Crystal; Symmetry; System; Functional; Result
LaLuO3; Pnma; (100) surface; HSE06, as a correction to r2SCAN; "electron affinity (EA) from the HSE06 hybrid functional 0.11 eV; HSE06 ionization potential 6.48 eV"
Sc₂₀O₁₉; I4/m; -; RPBE; E_ads(N) from RPBE -3.43 eV